DFT results

gaseous Ca(allyl)2
functional: PBE0-D3(BJ)
d_min(Ca-C), central atom to ligand: 2.535 angstrom
upper end of the range of central Ca to ligand C distances: 2.559 angstrom
q_IAO of the central Ca: 1.87 e
QTAIM atomic charge q(Ca) at the central atom: 1.51 e